DFT results

(110)-oriented SrTiO3/CaTiO3 perovskite superlattice, 1 and 3 cation planes in turn, stress-free | PBEsol (remark: not checked against measurements) | energy of formation from the perovskites, 0.25 SrTiO3 + 0.75 CaTiO3: 42.1 meV per formula unit